Within GGA-PBEsol, YScCSe (P63mc) (remark: without LO-TO splitting) is found to have a highest phonon wavenumber at q = 0 (without LO–TO splitting) of 542 cm-1. Within r²SCAN, Bi3CsZn4 (#123) (remark: without LO-TO splitting) is found to have a highest phonon wavenumber at q = 0 (without LO–TO splitting) of 165 cm-1. Within GGA-PBEsol, B4Ca2NNi4O (#65) (remark: without LO-TO splitting) is found to have a highest phonon wavenumber at q = 0 (without LO–TO splitting) of 1261 cm-1. Within GGA-PBEsol, GaBP2 (P-4m2) (+1.2% biaxial strain in the (110) plane) (remark: without LO-TO splitting) is found to have a highest phonon wavenumber at q = 0 (without LO–TO splitting) of 666 cm-1. AgCs2I (#160) was studied in r²SCAN (remark: without LO-TO splitting), where its highest phonon wavenumber at q = 0 (without LO–TO splitting) equals 66 cm-1. Within r2SCAN+D3(BJ), Bi2Te3-type In2Te3 (#166) (remark: without LO-TO splitting) is found to have a highest phonon wavenumber at q = 0 (without LO–TO splitting) of 156 cm-1. Within GGA-PBEsol, Li4Al3 (Immm) (remark: without LO-TO splitting) is found to have a highest phonon wavenumber at q = 0 (without LO–TO splitting) of 393 cm-1. Ga4LuN5 (#87) was studied in r2SCAN+D3(BJ)-ATM (remark: without LO-TO splitting), where its highest phonon wavenumber at q = 0 (without LO–TO splitting) equals 691 cm-1. NbO4Sc (#36) (ε_biax = +1.6% in the (001) plane) was studied in PET-MAD-S 1.6 (machine-learned potential) (remark: without LO-TO splitting), where its highest phonon wavenumber at q = 0 (without LO–TO splitting) equals 915 cm-1. Within GGA-PBEsol, CdTl2Cl2 (I4/mmm) (remark: without LO-TO splitting) is found to have a highest phonon wavenumber at q = 0 (without LO–TO splitting) of 151 cm-1. Within GGA-PBEsol, Ca2GaNRh (#123) (remark: without LO-TO splitting) is found to have a highest phonon wavenumber at q = 0 (without LO–TO splitting) of 751 cm-1. CdMg2Se4Zn (#82) was studied in MACE-MPA-0 (machine-learned potential) (remark: without LO-TO splitting), where its highest phonon wavenumber at q = 0 (without LO–TO splitting) equals 266 cm-1. Within SevenNet-0 (machine-learned potential), Co2AlGe (P4/mmm) (on the lattice of Co2AlSi) (remark: without LO-TO splitting) is found to have a highest phonon wavenumber at q = 0 (without LO–TO splitting) of 335 cm-1. BaAuO2 (C2/m) was studied in r²SCAN (remark: without LO-TO splitting), where its highest phonon wavenumber at q = 0 (without LO–TO splitting) equals 593 cm-1. Bi2K2SnZn (#156) was studied in PET-MAD-S 1.6 (machine-learned potential) (remark: without LO-TO splitting), where its highest phonon wavenumber at q = 0 (without LO–TO splitting) equals 173 cm-1. Within MACE-MPA-0 (machine-learned potential), AlPt4Ti (#65) (remark: without LO-TO splitting) is found to have a highest phonon wavenumber at q = 0 (without LO–TO splitting) of 328 cm-1.